At the at 0 K, r2SCAN level, rhombohedral Ba₂Ga₂H₉F (space group R3, rhombohedral) shows a largest clamped Pockels coefficient r of 13.77 pm/V, a clamped n³r in the best direction of 95.2 pm/V and a largest clamped n³r over the permittivity along the field of 4.39 pm/V.
According to DFT (r2SCAN), CaMgGeO₄ olivine has an energy of formation of -2.7 eV/atom.
At the r2SCAN+rVV10 level, monoclinic LuCBr (space group C2/m, monoclinic) shows a ratio of the second-greatest to the greatest of the three principal plasma energies of 0.74.
According to DFT (r2SCAN), orthorhombic NaPdSn (space group Pnma, orthorhombic) has a width of the hyperbolic range of photon energy of 0.00 eV, a chroma C* of 5, a lightness L* of 82, a redness a* of 2, a yellowness b* of 4 and a least plasma energy over polarisations of 3.48 eV.
According to r2SCAN+rVV10, monoclinic Cs₃Sc₃Hf₂S₁₀ (space group Cm, monoclinic) has a density of 4.07 g/cm³, an energy above competing phases of -22 meV/atom and a cohesive energy of 5.30 eV/atom.
At the r2SCAN+rVV10, averaged at 300 K level, orthorhombic NbO₂Br (space group Pnma, orthorhombic) shows a mean hole mass of 2.09 mₑ.
At the DFT (r2SCAN) level, ZnRh2O4 (space group Fd-3m) shows an energy of formation of -1.1 eV/atom.
According to PET-OMat, anharmonic (SCPH), static frequency at 300 K, on a structure that the potential relaxed and DFT didn't, trigonal LaRhSeO₆ (space group P312, trigonal) (temperature: 300) has a static frequency of the lowest optical mode at Γ at 300 K by SCPH in a learned potential of 111 cm⁻¹.
According to a calculation of effective masses (r2SCAN on HSE06+D3's structure, without spin-orbit coupling), orthorhombic LuSI (space group Pmmn, orthorhombic) has a mean hole mass of 0.79 mₑ, a density-of-states mass of the electrons of 0.86 mₑ, an electron mass in the lightest direction of 0.34 mₑ, an electron mass in the heaviest direction of 1.41 mₑ, an electrons' distance to the next band at their edge of 0.48 eV and a density-of-states mass of the holes of 1.59 mₑ.
According to DFT (r2SCAN), tetragonal Nb₅Ge₃ has a net moment of 0.0 μB/atom.
At the HSE06+D3 level, tetragonal Ga₂BrF (space group I4̄m2, tetragonal) shows a calculated band gap of 2.4 eV.
According to DFT (r2SCAN), trigonal KYCu₂P₂ (space group P3̄m1, trigonal) has an energy of formation of -0.9 eV/atom.
According to optB86b-vdW, monoclinic TlSbS₂ (space group C2/c, monoclinic) has a net moment of 0.0 μB/atom.
At the derived from perturbation theory for the dielectric response (r2SCAN) level, monoclinic SbPO₄ (space group P2₁/m, monoclinic) shows a birefringence within the layers of 0.087.
According to DFT (r2SCAN), tetragonal Mg₂Pt (space group P4/mmm, tetragonal) has a volume of 20 Å³/atom.
According to r2SCAN+rVV10, NaNbBr2Cl6 (space group P-1) (remark: without LO-TO splitting) has a top optical phonon of 368 cm-1.